HISS gives the hydrogen interstitial paired with a monovacancy in germanium (spin magnetic moments of 0 and 1 μB in charge states -1 and -2, respectively) (remark: the spin is unsure; such values missed their lab check) a classical (Franck-Condon) emission energy for radiative electron capture at charge -1 of 0.42 eV, an E_opt (vertical), electron photoionization to the conduction band from charge -2 of 0.61 eV, a vertical emission energy for recombination of a valence band hole with the defect in charge state -2 of 0.45 eV and a vertical hole photoionization energy of the defect in charge state -1 of 0.64 eV. transition-state theory on rev-vdW-DF2//r2SCAN+rVV10 predicts that the reaction O-H* + MoCp2H2 → O-MoH2(C5H5)* + CpH (MoCp2H2 = bis(cyclopentadienyl)dihydridomolybdenum) on hydroxylated monoclinic ZrO2(-111), with 4.5 bridging OH per nm² (1.33 nm² cell, gas at 10 Pa) (remark: this method missed its lab check on sticking probabilities; includes a rearrangement of the surface) has an activation energy for reaction out of the adsorbed state from the Arrhenius equation at 250 °C of 1.43 eV and a log10 k_fwd (k_fwd in s⁻¹, adsorbed reactant) at 250 °C of -1.1. HSE06 on r2SCAN+rVV10 geometries predicts that an α-PbO2-type TiO2 supercell (12 formula units) containing 2 Bi on the Ti sublattice and 1 oxygen vacancy (fully optimized lattice, most stable atomic arrangement found) (remark: the same calculation in r2SCAN+rVV10 missed its lab check; the rutile cell is partly reconstructed; the rutile cell can't hold a distortion that may lower it; the α-PbO2-type cell is partly reconstructed; these methods wrongly put other TiO2 phases below rutile; the α-PbO2-type cell's phonons weren't tested) has an energy relative to rutile of -81.7 meV per formula unit. HSE06-D3(BJ)//r2SCAN+rVV10 gives the reaction [C6H5N]H* + HfCl4 → [C6H5N]HfCl3* + HCl at a full inhibitor layer of aniline (bound by aniline + OH* → C6H6N* + H2O; 4.5 per nm²), less one molecule per cell, on OH-terminated amorphous Al2O3 (7.2 OH nm⁻²) (A = 1.11 nm² per cell) (remark: not checked against measurements; one patch of a glass that a learned potential made; the slab has a lower form) an apparent barrier (transition state vs. separated reactants) of 0.07 eV, an Ea from the adsorbed state of 1.79 eV, an energy of the adsorbed products relative to the separated reactants of -0.24 eV and a ΔE_rxn (separated reactants → separated products) of -0.64 eV. r2SCAN with a full core hole predicts that an O atom (neighbours In at 2.01 Å (which has 5 O), In at 2.12 Å (5 O), In at 2.12 Å (6 O)) in amorphous In-Zn-O with In:Zn = 1:1 (defect-free quenched configuration #4, spectral broadening 1 eV, measured ZnO peak used as the energy calibration standard) (remark: such values missed their lab check; a learned potential made the glass) has an O K-edge absorption onset at a cross section of 0.25 Mb of 531.41 eV, a centre of gravity of the oxygen K-edge X-ray absorption spectrum over 528–548 eV of 538.15 eV, a 1st peak energy in O K-XANES (of 3 peaks) of 533.1 eV, an energy of the 2nd of 3 peaks in the O K-edge XANES of 537.8 eV and a photon energy at the 3rd of 3 O K-edge absorption maxima of 542.0 eV. optB88-vdW//r2SCAN+rVV10 predicts that the reaction butanal → C4H7O* + H* (as an enolate) on amorphous WO3 with an OH density of 4.1 nm⁻², as a model of native W oxide (A = 1.46 nm² per cell) (remark: not checked against measurements; one patch of a glass that a learned potential made) has an energy of the adsorbed products relative to the separated reactants of -0.36 eV. r2SCAN with semicore states gives an O atom (bonded to 2 In and 2 Zn at 2.08 to 2.12 Å) in amorphous In-Zn-O with In:Zn = 1:3 (defect-free quenched configuration #2) (remark: such values missed their lab check; a learned potential made the glass) a NQCC C_Q for ¹⁷O of 3.42 MHz. optB88-vdW//rev-vdW-DF2 predicts that SiI2CH3* → CH3* + SiI2* on Si-terminated tetragonal MoSi2(112) (remark: the same calculation in rev-vdW-DF2 missed its lab check; only an estimate, as no saddle converged) has an energy barrier for the surface reaction from the adsorbed initial state of 1.16 eV. RPBE//rev-vdW-DF2 predicts that SiF-covered Ir(111) (in-plane cell area 1.03 nm²) (remark: the surface itself rearranges) has a ΔEf per adsorbate at θ = 11.6 nm⁻² (ref. HF(g), SiH4(g), H2(g)) of -1.87 eV. r2SCAN predicts that a Ga atom (neighbours O at 1.90, 1.92, 2.04 and 2.05 Å; H at 1.55 Å; nearest metal In at 2.93 Å; 1.55 Å from the defect) at interstitial H (charge -1; as H on metal; nearest metals Ga at 1.5 Å, Zn at 2.7 Å, Ga at 2.8 Å, Ga at 3.0 Å and In at 3.0 Å) in low-density amorphous InGaZnO4 (5.24 g/cm³) (remark: such values missed their lab check; a learned potential made the glass; usually not the lowest form at this charge) has a ⁷¹Ga quadrupolar coupling constant C_Q of -39.0 MHz and an EFG asymmetry parameter η of 0.37. r2SCAN+rVV10 gives Ru(EtCp)2 adsorbed on bare Rh(111) (adsorbed as the whole molecule, 1.01 per square nanometre) (remark: this method missed its lab check; partly dissociated, with a bond stretched by over 18%) an E_slab+ads − E_slab − E_ads,free of -2.17 eV. ωB97M-V//ωB97X-D3(BJ) gives the reaction SiH2(NCO)⁺(g) → SiH(NCO)(g) + H⁺(g) (remark: not checked against measurements) a D(0 K) of 8.41 eV.